{"formula": "ZrSnS2Se2", "sg": "P3m1", "case": "-2% uniaxial strain along [1-100]", "xc": "HSE06@PBE", "calculated band gap E_g [eV]": 1.1}
{"formula": "trigonal PtCoAl", "sg": "P3m1", "xc": "PET-OMat-S (machine-learned potential)", "bulk modulus K [GPa]": 165}
{"formula": "MnVP2Br2", "sg": "Pm", "xc": "PBEsol", "volume per atom [Å^3/atom]": 18}
{"formula": "Zr2N2ClBr", "case": "two-dimensional structure", "xc": "RPBE", "calculated band gap E_g [eV]": 1.8}
{"formula": "HfSi3O8", "sg": "C2/m", "xc": "PBEsol", "ρ [g/cm3]": 6.075, "average nearest-neighbour interatomic distance [angstrom]": 1.809, "lattice parameter a [angstrom]": 8.568, "unit-cell parameter b [angstrom]": 5.731, "c-axis lattice parameter [angstrom]": 4.353, "conventional unit cell angle β [°]": 92.28}
{"formula": "trigonal Hf3ZrS3Se5", "sg": "P3m1", "xc": "MACE-MPA-0+D3(BJ) (machine-learned potential)", "E_form [eV atom⁻¹]": -1.5}
{"formula": "tetragonal HfZrO4", "sg": "P-4m2", "case": "+2.25% shear strain between [110] and [001]", "xc": "AM05", "E_strained − E_unstrained [meV atom⁻¹]": 0.484, "shearing stress (τ) [GPa]": 0.435}
{"formula": "monoclinic WMoSe2Te2", "sg": "P2_1/m", "case": "-0.8% biaxial strain in the (001) plane", "xc": "PBE+D3(BJ)", "lattice parameter a [angstrom]": 6.044, "unit-cell parameter b [angstrom]": 3.336, "c-axis lattice parameter [angstrom]": 13.60, "ρ [g/cm3]": 8.451, "average nearest-neighbour interatomic distance [angstrom]": 2.618, "shortest bond length from Se to its first coordination sphere [angstrom]": 2.512}
{"formula": "orthorhombic Nb2CN", "sg": "Pmc2_1", "case": "at 4.5 GPa", "xc": "LDA", "calculated band gap E_g [eV]": 0.0}
{"formula": "tetragonal Au2PdIn", "sg": "P4/mmm", "case": "-1% biaxial strain in the (001) plane", "xc": "PBEsol", "near-Fermi-level density of states (DOS, window half-width ≈ 0.2 eV) [states/eV per atom]": 0.424, "average v_F [10⁵ m/s]": 7.054, "mean biaxial stress (tension positive) [GPa]": -0.591}
{"formula": "orthorhombic CoNi2Cu4", "sg": "Imm2", "case": "+0.75% uniaxial strain along [010]", "xc": "PBE", "near-Fermi-level density of states (DOS, window half-width ≈ 0.2 eV) [states/eV per atom]": 1.041, "spin polarisation in the vicinity of the Fermi level [%]": -58.94, "largest on-site spin moment [Bohr magnetons]": 1.626, "E_strained − E_unstrained [meV atom⁻¹]": 0.214, "longitudinal stress in uniaxial tension (+) or compression (−) [GPa]": 0.820}
{"formula": "chalcopyrite AgAlSe2", "case": "at 3 GPa", "xc": "PBE", "remark": "without LO-TO splitting", "highest phonon wavenumber at q = 0 (without LO–TO splitting) [1/cm]": 363}